Simulation summary

| Crystal | System | Theory | Remark | Result |
|---|---|---|---|---|
| gas-phase dissociative ionization e⁻ + Al(iBu)Cl2 → Al(iBu)Cl + Cl⁺ + 2 e⁻ | - | ωB97M-V//ωB97X-D3(BJ) | not checked against measurements | thermodynamic energy threshold E$_{thr}$ at 0 K 18.16 eV |
| diamond (C) | migration of the Sb interstitial, path: the lowest for long-range travel, charge 0 | DFT-PBEsol | a rival form or path lies close; the same calculation in r2SCAN missed its lab check | migration volume (positive if pressure raises the barrier) 1.2 Å³; lowest slope of migration energy vs. tensile biaxial strain in the (001) plane among hop orientations -164 meV/%; dE_m/dε for in-plane biaxial strain, (001) plane (ε > 0 in tension, max. over orientations) 21 meV/%; min. dE_m/dε over orientations (uniaxial stress ∥ [110], tensile ε > 0) -336 meV/%; highest change in migration barrier per unit tensile strain over all orientations, uniaxial stress along [110] 356 meV/% |
| atomic C adsorbed on Ir(111) precovered with 3.9 CH per nm² | 1.03 nm² cell | rev-vdW-DF2 | - | nearest-neighbour C_ads–Ir_surf distance 1.94 Å |
| amorphous SiO2 with 4.1 F per nm² | surface Si atom (bonded to 4 O; 2.1 Å below the surface's top heavy atom; one of 2 alike) | r2SCAN ΔSCF on r2SCAN+rVV10 geometries | its lab check passed, but had no case like this; one small patch, and a learned potential made the glass; the surface is metastable, as it has a lower form | Si 2p3/2 core-electron binding energy (CEBE) relative to vacuum after calibration to a single measured line 109.64 eV; E$_{B}$(Si 2p3/2) − E$_{B}$(substrate Si 2p3/2) 0.13 eV; Si 2p3/2 core-level shift excluding final-state screening, relative to the same line of the substrate 0.03 eV; Si 2p3/2 XPS shift due to final-state effects, measured from the substrate's own peak 0.10 eV |
| InGaZnO4 (R3m) with W on 11.1% of the Zn sites (1.4×10²¹ cm⁻³) | crystal with Ga and Zn in separate layers, periodic array of neutral dopants, at the undoped r2SCAN lattice, site symmetry m, no spin-orbit coupling | HSE06 on r2SCAN geometries | this method missed its lab check | calculated bandgap shift upon doping, measured between the host-like band edges -0.128 eV |
| amorphous 2:3:1 indium-gallium-zinc oxide | Ga atom (bonded to 4 O; 3.97 Å from the defect) at an O vacancy holding two H (charge 0; as two H on metals; the missing O was bonded to 1 In and 2 Ga; nearest metals Ga at 1.8 Å, In at 2.1 Å, Ga at 2.5 Å, Zn at 3.3 Å and Ga at 3.4 Å) | DFT (r2SCAN) | not checked against measurements; a learned potential made the glass; with the core hole its sign may differ | initial-state contribution to the Ga 1s binding energy shift from the average over Ga atoms in the defect-free film 0.23 eV; initial-state Ga 1s core-level binding energy shift relative to the same atom in the defect-free structure -0.02 eV |
| conversion of adsorbed CH$_{3}$C(CH$_{2}$)C(CH$_{2}$)CH$_{2}$ and adsorbed oxygen into adsorbed CH$_{3}$C(CH)C(CH$_{2}$)CH$_{2}$ and adsorbed OH on Ru(10$\bar{1}$5) | - | rev-vdW-DF2 | not checked against measurements | reaction energy relative to isolated adsorbed species, without coadsorbate interactions 0.24 eV |
| Si(100)-(2×1), with one H on each dimer atom | reaction Si-H* + Ru(C6H6)(chd) → Si-Ru(C6H6)(chd·H)* (Ru(C6H6)(chd) = (benzene)(1,3-cyclohexadiene)ruthenium), 1.18 nm² cell, gas at 10 Pa | transition-state theory on r2SCAN+rVV10 | this method missed its lab check on sticking probabilities; a lower path may exist; the product can fall back, so it assumes a further step that takes 1 s; with estimated vibrations | log10 of the net rate per site in s⁻¹ at 150 °C, ignoring competing reactions -11.5; log10 of the net rate per site in s⁻¹ at 250 °C, ignoring competing reactions -10.7; log10 of the net rate per site in s⁻¹ at 350 °C, ignoring competing reactions -11.4; log10 of the net rate per site in s⁻¹ at 450 °C, ignoring competing reactions -11.9 |